At the r2SCAN level, Ag2TcBr6 in Fm-3m shows a net magnetization of 0.00 T.

According to r2SCAN+U, CoFe3O6 in P-1, #2 has a net magnetization of 0.11 T and a ferromagnetic stabilization energy relative to the lowest competing magnetic order of -266 meV per magnetic atom.

According to r2SCAN+U, Rb3CoF6 in P21/c (remark: the magnetic order is undecided) has a net magnetization of 0.00 T and a ferromagnetic stabilization energy relative to the lowest competing magnetic order of 0.0 meV per magnetic atom.

According to r2SCAN+U+rVV10, Rb2AgFeCl6 in Fm-3m, #225 has a net magnetization of 0.00 T.